Task: estimate the r2SCAN result for a free-standing (001) slab, 1.71 nm thick, of tetragonal TaP (tantalum phosphide) (I41md, No. 109) (12 atomic layers thick, inequivalent surfaces, Ta termination on top, in-plane current along the less conductive <100> direction at 300 K) (remark: not checked against measurements; magnetic here, unlike the bulk, perhaps spuriously; functionals differ widely on its moments).
Answer: ballistic conductance per width (Fermi level shifted by -0.2 eV) 8.67 G₀/nm, ballistic conductance per width (Fermi level shifted by -0.1 eV) 7.61 G₀/nm, ballistic conductance per width (Fermi level shifted by +0.1 eV) 4.91 G₀/nm and ballistic conductance per width (Fermi level shifted by +0.2 eV) 3.93 G₀/nm

Task: estimate the RPBE result for orthorhombic YPd (Cmcm, No. 63) (remark: not checked against measurements).
Answer: product ρλ of resistivity and mean free path (constant mean free path, along a) 13.1 ×10⁻¹⁶ Ω m², product ρλ of resistivity and mean free path (constant mean free path, along b) 22.5 ×10⁻¹⁶ Ω m², product ρλ of resistivity and mean free path (constant mean free path, along c) 8.88 ×10⁻¹⁶ Ω m² and product ρλ of resistivity and mean free path (constant mean free path, averaged over directions) 12.9 ×10⁻¹⁶ Ω m²

Q: What does rev-vdW-DF2 give for an adlayer of CuCp on Cu(111) (1.41 nm² cell) (remark: not checked against measurements)?
A: The mean formation energy per adsorbate (0.7 per nm², against Cu(s), CH4(g) and H2(g)) is 5.84 eV, the mean formation energy per adsorbate (1.4 per nm², against Cu(s), CH4(g) and H2(g)) is 5.75 eV, the mean formation energy per adsorbate (2.1 per nm², against Cu(s), CH4(g) and H2(g)) is 5.73 eV, the mean formation energy per adsorbate (2.8 per nm², against Cu(s), CH4(g) and H2(g)) is 5.73 eV, the mean formation energy per adsorbate (3.5 per nm², against Cu(s), CH4(g) and H2(g)) is 5.85 eV and the mean formation energy per adsorbate (5.0 per nm², against Cu(s), CH4(g) and H2(g)) is 6.07 eV.

Task: estimate the rev-vdW-DF2 result for the reaction Ru(C2H5)Cp(CO)2* + O* → Ru(C2H5)Cp(CO)* + CO2* on Ru(0001) precovered with 7.5 O per nm² (slab area 1.59 × 10⁻¹⁴ cm² per cell) (remark: this method missed its lab check on clean surfaces' barriers; the clean surface's value is doubtful; the barrier may be too low, as DFT didn't follow the whole path; the clean surface's cell may differ in width).
Answer: energy of the transition state less that on the clean surface, both relative to the gas 1.80 eV

Task: estimate the r²SCAN on HSE06 geometries result for V_Hf in orthorhombic HfO2 (hafnium oxide) (Pca21, No. 29) (charge -1, spin 1/2, about C1 symmetry, nucleus: Hf with 7 O at 2.02 to 2.40 Å, 2.4 Å from the atom with the most spin) (remark: the state is in doubt; the electron may be partly the host's own).
Answer: net spin on the atom (in its Voronoi cell) 0.000 electrons

Q: What does r2SCAN give for an In atom (neighbours O at 2.05, 2.17, 2.19, 2.21 and 2.37 Å; H at 1.89 Å; nearest metal Ga at 3.11 Å; 1.89 Å from the defect) at an O vacancy holding two H (charge +2; as one H on metal and a hydroxyl; the missing O was bonded to 3 In and 1 Ga; nearest metals In at 2.1 Å, Ga at 2.1 Å, In at 2.4 Å, In at 2.6 Å and In at 3.3 Å) in amorphous indium gallium oxide with an atomic In:Ga ratio of 2:1 (remark: such values missed their lab check, which had only other elements; a learned potential made the glass)?
A: The quadrupole coupling C_Q of ¹¹⁵In is -243 MHz and the field-gradient asymmetry η is 0.60.

Q: What does detailed balance with unit sticking on r²SCAN+rVV10//rev-vdW-DF2 give for the AlF adsorbate on Ir(111) (remark: the same calculation in rev-vdW-DF2 missed its lab check on binding energies)?
A: The log10 of the desorption rate constant in s⁻¹ (200 °C) is -26.1, the log10 of the desorption rate constant in s⁻¹ (300 °C) is -18.8 and the log10 of the desorption rate constant in s⁻¹ (400 °C) is -13.7.

Q: What does a collision-limit estimate on PBE0-D3(BJ) give for the gas-phase reaction WF5(OEt) → WF5 + OEt (remark: not checked against measurements)?
A: The log10 of an upper bound on the high-pressure rate constant in s⁻¹ (200 °C) is -20.2, the log10 of an upper bound on the high-pressure rate constant in s⁻¹ (300 °C) is -13.1 and the log10 of an upper bound on the high-pressure rate constant in s⁻¹ (400 °C) is -8.2.

Q: What does PW6B95-D3(BJ)//ωB97X-D3(BJ) give for the gas-phase oxidative addition of SiH2Cl2 to Pt(CH3)2 to form PtH(SiHCl2)(CH3)2 (remark: the same calculation in ωB97M-V missed its lab check on transition metals' reaction enthalpies; a species has a lower, rearranged form; the bond is only partly broken in the product)?
A: The reaction enthalpy at 298 K is -101.4 kJ/mol.

Task: estimate the optB88-vdW//r²SCAN+rVV10 result for an inhibitor layer of thiophene (bound by thiophene → C4H4S*) on pristine Mo(110) (1.54 nm² of surface per supercell) (remark: r2SCAN+rVV10 missed its lab check on layers' densities and losses; a denser layer of further products may form).
Answer: saturation coverage (until sites run out or further molecules gain over 2.0 eV less than the first) 2.6 molecules per nm²

Q: What does ωB97M-V//r²SCAN+rVV10 give for the reaction CH3* → CH3(g) (desorption of a radical) at a surface Si atom at a step's edge on stepped 4H-SiC(000-1) surface with bilayer steps, H-terminated except at the reaction site (H bonded to a neighbouring Si, A = 2.62 nm² per cell) (remark: not checked against measurements)?
A: The desorption energy is 3.99 eV.

Q: What does RPBE-D3(0) on r²SCAN+rVV10 geometries give for one H2 molecule on free-standing monolayer h-BN with a ten-atom hole (two fused rings) whose 8 rim atoms each carry one H (the relaxed defect's two sides differ, and one is called the upper) (remark: r2SCAN+rVV10 missed its lab check on the few such cases measured)?
A: The adsorption energy (in its physisorption well on the upper side, negative if bound) is -0.104 eV.

Q: What does PBE0-D3(BJ)//ωB97X-D3(BJ) give for the gas-phase reaction CoCp2 + Si(OH)4 → Co(OSi(OH)3)Cp + CpH (second reactant: a molecular model of a silanol, in a model with no Si-H; surface modeled: silica) (remark: not checked against measurements; part of the path wasn't followed, so the barrier may be higher)?
A: The activation enthalpy at 298 K (from separated reactants, doublet path) is 74.4 kJ/mol.

Task: estimate the HSE06 result for near-interface O vacancy in SiO2/Si(110) (interface 1, depth 3.5 Å into a-SiO2, 2 silicon neighbors) (remark: one site in one model; shallow levels aren't counted).
Answer: stable charge across the gap of Si 0.00 e

Task: estimate the r²SCAN ΔSCF on r²SCAN+rVV10 geometries result for an N atom (bonded to N and O, and to Ti of the surface) of intact adsorbed N2O on TiN(100) (clean surface) (at a coverage of 0.86/nm²) (remark: not checked against measurements; at best metastable, as a reacted form is lower).
Answer: core-level N 1s binding-energy shift (relative to N bonded to N and O in gaseous N2O, after adding the adsorbate-free surface's work function) -8.68 eV, initial-state part of the N 1s shift (relative to N bonded to N and O in gaseous N2O, after adding the adsorbate-free surface's work function) -3.75 eV and final-state (screening) part of the N 1s shift (relative to N bonded to N and O in gaseous N2O, after adding the adsorbate-free surface's work function) -4.93 eV

Task: estimate the HSE06 result for interstitial H in a TiN(001)/a-HfO2/TiN(001) stack (electrode side of interface 1, 3.2 Å from the interface, 8.6×10¹³ /cm²) (remark: one site in one model).
Answer: Bader charge of the H atom -0.40 e

Task: estimate the ωB97M-V//ωB97X-D3(BJ) result for electron-impact dissociative attachment of WOF4 gas forming WF4 and O⁻ (remark: not checked against measurements).
Answer: thermochemical threshold energy at 0 K 5.40 eV

Q: What does r2SCAN give for Ge_Hf in tetragonal HfSiO4 (hafnium silicate) (I41/amd, No. 141) (defect charge of 0) (remark: such values missed their lab check, which had only other elements)?
A: The initial-state Hf 4f binding-energy shift from the perfect crystal (mean over 2 atoms 3.5 Å from the defect's centre) is 0.03 eV.

Task: estimate the HSE06 on r²SCAN geometries result for an O atom (bonded to 4 In; 2.18 Å from the defect) at interstitial H (charge -1; as a hydroxyl; nearest metals Zn at 2.3 Å, Zn at 2.5 Å, In at 2.7 Å, In at 2.9 Å and In at 2.9 Å) in amorphous In-Zn oxide (In:Zn = 2:1) (remark: such values missed their lab check; a learned potential made the glass; it may ionize in a larger cell; metals trap two of the electrons, and in HSE06 such forms are almost never as stable as charge +1; includes a lasting rearrangement of the glass).
Answer: quadrupole coupling C_Q of ¹⁷O 3.14 MHz

Task: estimate the r2SCAN result for V_O in amorphous In-Ga-Zn-O (In:Ga:Zn = 2:3:1 at. ratio) (mean over O sites coordinated by 3 In and 1 Zn) (remark: a learned potential made the glass; not checked against measurements).
Answer: energy relative to the average O site (charge +2) 0.09 eV

Task: estimate the r²SCAN+rVV10 result for lanthanum-doped wurtzite Al0.75Sc0.25N (16.7% of cation sites) ((0001) film, εxx = εyy = +3%, single SQS cell (Al28Sc12La8N48)).
Answer: mean Bader charge of Al 2.47 e, mean Bader charge of La 1.82 e, mean Bader charge of Sc 1.89 e and mean Bader charge of N -2.22 e

Task: estimate the HSE06 + Boltzmann transport with a constant relaxation time result for monoclinic BaPt2Ga2 (P21/c, No. 14) (r2SCAN-optimized geometry with lattice parameters b < c < a) (remark: the same calculation in r2SCAN missed its lab check on Hall coefficients for a constant mean free path; a component's sign depends on the scattering that is assumed; so anisotropic that a polycrystal's value can lie far from the mean).
Answer: ordinary weak-field Hall coefficient at 295 K (negative if electron-like) (averaged over directions) 12.3 ×10⁻¹⁰ m³/C

Q: What does rev-vdW-DF2 with HSE06 band edges give for S_Te in alpha-germanium telluride (R3m, No. 160) (Δμi = 0 for all elements, relative to the elemental phases) (remark: not checked against measurements)?
A: The formation energy with Fermi level in mid gap is -0.22 eV and the most stable charge with Fermi level in mid gap is 0.00 e.

Q: What does r2SCAN give for an In atom (bonded to 6 O; 3.63 Å from the defect) at an O vacancy holding one H (charge -1; as H on metal; the missing O was bonded to 3 In and 1 Zn; nearest metals In at 2.1 Å, Zn at 2.3 Å, In at 2.5 Å, In at 2.8 Å and Ga at 3.0 Å) in amorphous InGaZnO4 (remark: such values missed their lab check, which had only other elements; a learned potential made the glass; it may ionize in a larger cell; metals trap two of the electrons, and in HSE06 such forms are almost never as stable as charge +1; includes a lasting rearrangement of the glass)?
A: The quadrupole coupling C_Q of ¹¹⁵In is 222 MHz and the field-gradient asymmetry η is 0.49.